First-principles data

La2HfO5 (space group C2/c) | r²SCAN | cohesive energy with SOC: 7.24 eV per atom
CuMgPtO4 (space group Imma) | r²SCAN | cohesive energy with SOC: 4.47 eV per atom
TaNbO2N2 (space group C2/m) | r²SCAN | cohesive energy with SOC: 6.90 eV per atom
Hf3Al2N (space group P4132) | r²SCAN | cohesive energy with SOC: 5.92 eV per atom
CaTa2O3(PO4)2 (space group C2/c) | r²SCAN | cohesive energy with SOC: 6.40 eV per atom
osmium oxide pentafluoride (space group Pnma) | r2SCAN+rVV10 | cohesive energy with SOC: 4.00 eV per atom
LaWB4 (space group Pbam) | r²SCAN | cohesive energy with SOC: 6.52 eV per atom
C8H8Cl2Pt (space group P21/c) | r2SCAN+rVV10 | cohesive energy with SOC: 4.71 eV per atom
MgOsO4 (space group Cmmm) | r²SCAN | cohesive energy with SOC: 5.22 eV per atom
calcium hafnate (space group P4mm) | r²SCAN | cohesive energy with SOC: 6.85 eV per atom
NaIrF6 (space group R-3) | r²SCAN | cohesive energy with SOC: 3.70 eV per atom
K2LiIrCl6 (space group P-3m1) | r2SCAN+rVV10 | cohesive energy with SOC: 3.48 eV per atom
Rb2Pt(H2O2)(CN)4 (space group C2/c) | r²SCAN | cohesive energy with SOC: 4.79 eV per atom
LaTiTaO6 (space group C2) | r²SCAN | cohesive energy with SOC: 7.13 eV per atom
Ca3Ir(CN)3 (space group P63/m) | r²SCAN | cohesive energy with SOC: 5.74 eV per atom
(NO2)OsF6 (space group Cmmm) | r2SCAN+rVV10 | cohesive energy with SOC: 3.90 eV per atom
K2PtCl6-type rubidium hafnium chloride | r2SCAN+rVV10 | cohesive energy with SOC: 4.10 eV per atom
K2Hf(BO3)2 (space group R-3m) | r²SCAN | cohesive energy with SOC: 6.25 eV per atom
IrPtCu2 (space group R-3m) | r²SCAN | cohesive energy with SOC: 4.88 eV per atom
tantalum oxytrifluoride (space group P42/mnm) | r2SCAN+rVV10 | cohesive energy with SOC: 6.05 eV per atom
zirconium tungstate (space group P-3m1) | r2SCAN+rVV10 | cohesive energy with SOC: 6.71 eV per atom
Ni2PtS6 (space group C2/m) | r2SCAN+rVV10 | cohesive energy with SOC: 4.09 eV per atom
TiTa3Nb (space group C2/m) | r²SCAN | cohesive energy with SOC: 6.68 eV per atom
XeF3 (space group P21/c) | r2SCAN+rVV10 | cohesive energy with SOC: 1.42 eV per atom